DFT results

| Crystal | Symmetry | Case | Theory | Remark | Result |
|---|---|---|---|---|---|
| Rh2PdSn | I4/mmm | neutral Pd vacancy, 32 atoms per supercell | DFT (PBEsol) | - | DOS within ~0.4 eV of EF 1.058 states/eV per atom |
| Pt4NiAg | P4/mmm | - | HSE03 | - | total magnetic moment per atom 0.36 μ_B/atom |
| Ru4CuAl5 | P4/m | (110)-oriented surface, d_slab = 9.3 Å | r2SCAN meta-GGA | - | mean nearest-neighbour (NN) spacing 2.511 Å; distance between the top and bottom atomic planes of the slab 8.255 Å; smallest interatomic separation 2.452 Å |
| Ta2Co3Au2 | R-3m | - | r2SCAN meta-GGA | doubtful: a missing or small moment may come from starting with too little spin, or none | DOS within ~0.4 eV of EF 0.727 states/eV per atom |